First-principles data

With optB86b-vdW, we obtain for WMo2TiSe8 in P3m1 (+1.2% uniaxial strain along [11-20]) a density of states N(E) averaged over approximately EF ± 0.4 eV of 0.180 states/eV per atom.
Calculations on NbPt4Se8Te2 in P3m1 with rVV10 yield a density of states N(E) averaged over approximately EF ± 0.4 eV of 0.390 states/eV per atom, a VRH shear modulus G of 25.85 GPa, a modulus of elasticity (Hill average) of 65.63 GPa, a second-order elastic constant C11 of 134.2 GPa, a second-order elastic constant C12 of 44.46 GPa and a second-order elastic constant C13 of 30.51 GPa.
Calculations on Zr2VCo2Cu in P21/m with r2SCAN meta-GGA yield a density of states N(E) averaged over approximately EF ± 0.4 eV of 0.992 states/eV per atom and a ΔE relative to the C2/m configuration of -15.52 meV atom⁻¹.
With TM, we obtain for U2RhMg8 in P4/mmm a density of states N(E) averaged over approximately EF ± 0.4 eV of 1.124 states/eV per atom, a spin polarization near EF of 31.07 % and a largest local spin magnetic moment μ_spin of 2.675 Bohr magnetons.
Calculations on Ir2CoPdSi2 in P3m1 with r²SCAN+rVV10 yield a density of states N(E) averaged over approximately EF ± 0.4 eV of 0.486 states/eV per atom, a spin polarization near EF of -22.57 % and a largest local spin magnetic moment μ_spin of 1.611 Bohr magnetons.
With DFT (PBEsol), we obtain for Fe3Si4 in C2/m (spins ferromagnetic) a density of states N(E) averaged over approximately EF ± 0.4 eV of 0.874 states/eV per atom, a spin polarization near EF of -3.48 % and a largest local spin magnetic moment μ_spin of 0.364 Bohr magnetons.
Calculations on Ba2Ir2Al7Tl in P2/m with HSE06 hybrid DFT (remark: doubtful) yield a density of states N(E) averaged over approximately EF ± 0.4 eV of 0.260 states/eV per atom.
Calculations on Rh6SnPb in Cm with mBEEF yield a density of states N(E) averaged over approximately EF ± 0.4 eV of 1.016 states/eV per atom.
Calculations on La4BiS7 in P-4m2 with GAM yield a density of states N(E) averaged over approximately EF ± 0.4 eV of 0.317 states/eV per atom.
With HSE06 hybrid DFT, we obtain for La6Co2Pd in P-31c a density of states N(E) averaged over approximately EF ± 0.4 eV of 0.821 states/eV per atom.
With HISS, we obtain for Au3Ni5 in I-4m2 (no spin) a density of states N(E) averaged over approximately EF ± 0.4 eV of 0.579 states/eV per atom.
With vdW-DF-cx, we obtain for RuGa2 in P4/mmm a density of states N(E) averaged over approximately EF ± 0.4 eV of 0.387 states/eV per atom.
With r2SCAN meta-GGA, we obtain for TlInSn2Bi2 in Cm (remark: doubtful) a density of states N(E) averaged over approximately EF ± 0.4 eV of 0.456 states/eV per atom.
With AM05+U, we obtain for Al2W2O7 in C2/m (on the lattice of Al2Hf2O7) a density of states N(E) averaged over approximately EF ± 0.4 eV of 0.543 states/eV per atom.
With HISS, we obtain for AgAuCu3In in P3m1 a density of states N(E) averaged over approximately EF ± 0.4 eV of 0.229 states/eV per atom.
Calculations on ordered SnS1.5Te0.25Se0.25 in Pm (on the lattice of W4S6TeSe) with rev-vdW-DF2 yield a density of states N(E) averaged over approximately EF ± 0.4 eV of 0.396 states/eV per atom.
Calculations on Mg2NiAu3Zn10 in Cm with r2SCAN meta-GGA yield a density of states N(E) averaged over approximately EF ± 0.4 eV of 0.295 states/eV per atom.
Calculations on Hf6Zn4InPb in I4/mmm with HSE06 hybrid DFT yield a density of states N(E) averaged over approximately EF ± 0.4 eV of 0.555 states/eV per atom.
Calculations on Pb2CdSnTe4 in Cccm with HSE06 hybrid DFT yield a density of states N(E) averaged over approximately EF ± 0.4 eV of 0.040 states/eV per atom.
With BEEF-vdW, we obtain for Pd4Ni in R-3m (spins alternating (11-20) planes) a density of states N(E) averaged over approximately EF ± 0.4 eV of 1.742 states/eV per atom, a largest local spin magnetic moment μ_spin of 0.837 Bohr magnetons and a total energy relative to the FM-initialised calculation of 81.15 meV per Ni atom.
With DFT (PBEsol), we obtain for FeIn4 in Im-3m (spins 120° spiral) (remark: doubtful) a density of states N(E) averaged over approximately EF ± 0.4 eV of 0.732 states/eV per atom, a largest local spin magnetic moment μ_spin of 1.352 Bohr magnetons and an energy relative to the FM-initialized state of 117.6 meV per Fe atom.
With r²SCAN+D3(BJ)-ATM, we obtain for C10H8Cl2AgI2N2 in P-1 (-3.6% biaxial strain in the (001) plane) a density of states N(E) averaged over approximately EF ± 0.4 eV of 0.110 states/eV per atom, an E_strained − E_unstrained of 3.067 meV atom⁻¹ and an average of the two in-plane principal stresses (tension taken as positive) of -1.115 GPa.
With r2SCAN meta-GGA, we obtain for Fe9Mo3Co2 in Amm2 (at 15 GPa) (remark: doubtful) a density of states N(E) averaged over approximately EF ± 0.4 eV of 0.621 states/eV per atom, a spin polarization near EF of 5.17 % and a largest local spin magnetic moment μ_spin of 2.967 Bohr magnetons.
Calculations on CuAu3Ag2In4Sn2 in Fmm2 with r²SCAN+SOC (remark: doubtful) yield a density of states N(E) averaged over approximately EF ± 0.4 eV of 0.386 states/eV per atom.